Computed values

Calculations on the (10-10) surface of LaYO3 (space group R32) (3.5 Å film) with DFT-PBEsol yield an ionization energy of 4.97 eV.
With DFT-PBEsol, we obtain for HfSiC<sub>2</sub> (space group R3m, No. 160) a calculated max. energy gap near E<sub>F</sub> of 1.232 eV and a calculated highest occupied to lowest unoccupied eigenvalue gap of 1.232 eV.
With SevenNet-0 (machine-learned potential), we obtain for the V<sub>O</sub> (q = 0) defect (next to 2 Nb) in Pb<sub>2</sub>TiNbO<sub>6</sub> (space group P4/mmm, No. 123) (30-atom cell, from the pure elements) an energy of formation of 4.82 eV.
With PBE0@PBE, we obtain for ZrCl4 (space group P2/c) a calculated bandgap of 5.94 eV.
With SevenNet-0 (machine-learned potential), we obtain for Co<sub>3</sub>Au (space group Pm-3m, No. 221) a S-wave velocity of the polycrystalline material of 2.237 km/s and a θ<sub>D</sub> from elastic constants of 321.0 K.
Calculations on In<sub>4</sub>As<sub>3</sub>P (space group P-43m, No. 215) with MACE-MPA-0 (machine-learned potential) yield an isotropic shear modulus μ (Hill approximation) of 22.53 GPa, a Hill-averaged Young's modulus of 59.68 GPa, an enthalpy of mixing ΔH<sub>mix</sub> from the F-43m end members InAs and InP of -0.410 meV atom⁻¹, a Poisson's ratio (Hill) of 0.325, a Vickers hardness predicted by an empirical model of 3.401 GPa and a polycrystalline P-wave velocity of 4.110 km/s.
With DFT-PBE, we obtain for a sheet of Ge4H (with Cl for the outermost H) an ionization energy of 5.86 eV.
Calculations on Ga<sub>2</sub>NAs (space group P3m1, No. 156) with DFT-PBEsol yield a density of states N(E) averaged over approximately E<sub>F</sub> ± 0.2 eV of 0.135 states/eV per atom.
As measured, bulk GeO2 (rutile, P42/mnm) has a band gap of 4.68 eV. Calculations on a (101) slab of tetragonal GeO<sub>2</sub> (4.8 Å film) with PBEsol+D3(BJ) yield a calculated bandgap of 3.42 eV.
Experimentally, bulk ZrI2 (β (WTe2 type), Pmn21) has a band gap of 0.1 eV (approximate, electrical). Calculations on a freestanding sheet of ZrI<sub>2</sub> (space group Pmn2<sub>1</sub>, No. 31) (1 layer) with rev-vdW-DF2 yield a calculated minimum vertical band gap of 0.567 eV.
Calculations on the (100) surface of Fe4Ni (space group C2/m) (5.7 Å film) with DFT-PBEsol yield a net spin moment of 2.33 μB/atom.
With r²SCAN+D3(BJ), we obtain for a sheet of skippenite (Bi2Se2Te) (space group R-3m) (2 layers) an EA of 4.72 eV.
In experiments on Ag (phase not stated), the work function is 4.5 eV (W0 in W = W0 + alpha T, extrapolated to 0 K, thermionic emission). With revPBE, we obtain for the (0001) surface of Ag (space group R-3m) (7.0 Å film) an E<sub>vac</sub> − E<sub>F</sub> of 4.49 eV.
With r²SCAN+rVV10, we obtain for Y<sub>2</sub>Re<sub>4</sub>Si<sub>2</sub>BC (space group C2/m, No. 12) (remark: doubtful: it includes the strain energy of another functional's geometry) a formation energy of -0.55 eV/atom.
With DFT-HSE06, we obtain for a (11-20) slab of B<sub>2</sub>NP (space group P3m1, No. 156) (8.6 Å film) a calculated bandgap of 1.62 eV.
With rev-vdW-DF2, we obtain for PtPdTe2S2 (space group Pm) a density of states N(E) averaged over approximately E<sub>F</sub> ± 0.4 eV of 0.378 states/eV per atom.
Calculations on LiMg<sub>7</sub> (space group P-6m2, No. 187) with DFT-r2SCAN yield a cell length a of 6.353 Å and a unit-cell edge length c of 5.066 Å.
Calculations on a neutral Si vacancy (site 3 of 3) in SnSi5C6 (space group R3) (24-atom cell) with DFT-PBE yield an average outward displacement of the defect's nearest neighbors of 0.238 Å and a maximum displacement of a host atom from its unrelaxed position of 0.241 Å.
Experimentally, Ta (bcc, Im-3m) has a mean surface energy of 2.8 J/m². Calculations on a (001) slab of α-Ta (6.6 Å film) with AM05 (remark: doubtful: it includes the strain energy of another functional's geometry) yield a surface energy of 3.03 J/m2.
With PBE+D3(BJ), we obtain for a (11-20) slab of GaAlSb<sub>2</sub> (space group R3m, No. 160) (6.6 Å film) an EA of 4.66 eV.
Calculations on the Ar<sub>i</sub> (q = 0) defect in In<sub>3</sub>AlN<sub>4</sub> (space group Pm, No. 6) (32-atom cell) with PBE0@PBE yield a calculated max. energy gap near E<sub>F</sub> of 1.921 eV and a calculated highest occupied to lowest unoccupied eigenvalue gap of 1.921 eV.
With DFT-PBEsol, we obtain for the Mg<sub>Tl</sub> defect in tetragonal TlInSe<sub>2</sub> (space group I4/mcm, No. 140) (25% Mg) a net magnetic moment of the simulation cell (spin only) of 0.944 μ_B and a largest local spin magnetic moment μ<sub>spin</sub> of 0.102 μ_B.
With DFT-PBEsol, we obtain for a (001) slab of rutile-type ZrO<sub>2</sub> (4.8 Å film) a mean nearest-neighbour (NN) spacing of 2.002 Å, a z<sub>max</sub> − z<sub>min</sub> of the slab's atomic positions of 3.096 Å and a shortest interatomic distance of 1.987 Å.
Calculations on a (010) slab of MnP-type NiGe (6.9 Å film) with DFT-PBE yield an E<sub>vac</sub> − E<sub>F</sub> of 4.53 eV.